Computed values

ordered Ga0.75Al0.25As(11-20) slab (P3m1), 10.0 Å thick film | r2SCAN | surface energy 0.67 J m⁻²
TiO2-II(0 0 1) slab, 4.9 Å thick film | LDA (remark: doubtful: it includes the strain energy of another functional's geometry) | surface energy 1.27 J m⁻²; vs experiment: TiO2 (rutile, P42/mnm): mean surface energy 2.2 J/m² (anhydrous surface)
NaZn2Ga2(1 0 0) slab (I4/mmm), 7.9 Å thick film | LDA | surface energy 0.82 J m⁻²
Sn4Ge3(1 1 0) slab (C2/m), 8.0 Å thick film | SCAN (remark: doubtful: it includes the strain energy of another functional's geometry) | surface energy 0.43 J m⁻²
Ge2SiC(11-20) slab (P3m1), 7.0 Å thick film | PBE (remark: doubtful: it includes the strain energy of another functional's geometry) | surface energy 0.34 J m⁻²
VNiSi (F-43m), (110) surface, 7.7 Å film | PBEsol | surface energy 2.17 J m⁻²
B2 RhAl(1 1 0) slab (Pm-3m), 17.0 Å thick film | r2SCAN | surface energy 1.97 J m⁻²
Cd3SSeTe(0 1 0) slab (Cm), 4.3 Å thick film | PBEsol | surface energy 0.27 J m⁻²
Ti2CoNiSi2(1 0 0) slab (Pmn21), 3.7 Å thick film | PBE | surface energy 2.27 J m⁻²
HfTiC(11-20) slab (R3m), 7.9 Å thick film | SevenNet-0 (machine-learned potential) | surface energy 2.27 J m⁻²
NbW(0 1 0) slab (Cmme), 4.6 Å thick film | WC (remark: doubtful: it includes the strain energy of another functional's geometry) | surface energy 2.92 J m⁻²
ordered Na0.75Li0.25S(11-20) slab (P-6m2), 6.5 Å thick film | PBEsol | surface energy 0.39 J m⁻²
Ti2CrN3(10-10) slab (P-3m1), 7.7 Å thick film | PBEsol | surface energy 2.80 J m⁻²
akimotoite (MgSiO3), (10-11) surface plane, 3.9 Å thick film | PBE (remark: doubtful: it includes the strain energy of another functional's geometry) | surface energy 1.41 J m⁻²
ordered W0.5Mo0.5N(11-20) slab (P3m1), 5.8 Å thick film | SevenNet-0 (machine-learned potential) | surface energy 1.08 J m⁻²
orthorhombic CsPbBr3(0 1 0) slab, 9.1 Å thick film | PET-OMat-S (machine-learned potential) | surface energy 0.13 J m⁻²
2H-Ag(0001) slab, 12.0 Å thick film | SCC-DFTB (tight binding) | surface energy 1.08 J m⁻²; vs experiment: Ag (Fm-3m): mean surface energy 1.1 J/m² (solid-vapour, at the melting point)
L12 Au3Ag(1 1 1) slab (Pm-3m), 9.4 Å thick film | EAM (force field) | surface energy 0.94 J m⁻²
MnP-type CrP (Pnma), (001) surface, 8.9 Å film | r2SCAN (remark: doubtful: it includes the strain energy of another functional's geometry) | surface energy 1.47 J m⁻²
SnCO4(1 0 0) slab (I-4), 7.3 Å thick film | MACE-MPA-0 (machine-learned potential) | surface energy 0.42 J m⁻²
FeGa3(1 0 0) slab (P42/mnm), 6.2 Å thick film | PBEsol (remark: doubtful) | surface energy 1.98 J m⁻²
TiNbCu4(1 1 0) slab (Amm2), 3.8 Å thick film | WC (remark: doubtful: it includes the strain energy of another functional's geometry) | surface energy 2.38 J m⁻²
theta-Al2Cu (I4/mcm), (100) surface, 12.0 Å film | PBEsol | surface energy 1.56 J m⁻²
Sc3InN4 (R-3m), (11-20) surface, 8.1 Å film | LDA (remark: doubtful: it includes the strain energy of another functional's geometry) | surface energy 2.82 J m⁻²
LaMn2Si2 (I4/mmm), (101) surface, 7.5 Å film | SevenNet-0 (machine-learned potential) | surface energy 1.26 J m⁻²
TlPbI3(1 1 0) slab (Cmcm), 17.5 Å thick film | r²SCAN+rVV10 (remark: doubtful: it includes the strain energy of another functional's geometry) | surface energy 0.27 J m⁻²
ordered Ga0.5Al0.5Sb(0 1 0) slab (Pmc21), 22.5 Å thick film | SevenNet-l3i5 (machine-learned potential) | surface energy 0.45 J m⁻²
NiCuIn(11-20) slab (P3m1), 10.6 Å thick film | MACE-MPA-0 (machine-learned potential) | surface energy 1.00 J m⁻²
beta-Sn3N4(0001) slab, 5.2 Å thick film | PBE (remark: doubtful: it includes the strain energy of another functional's geometry) | surface energy 1.52 J m⁻²
GeSc2SeTe3(1 0 0) slab (Imm2), 5.7 Å thick film | PBEsol | surface energy 0.23 J m⁻²
LiCuO2(1 0 0) slab (C2/m), 10.0 Å thick film | PBE+U (remark: doubtful: it includes the strain energy of another functional's geometry) | surface energy 0.11 J m⁻²
Ti2HfCN2(0 1 0) slab (Imm2), 4.3 Å thick film | PET-OMat-S (machine-learned potential) | surface energy 1.40 J m⁻²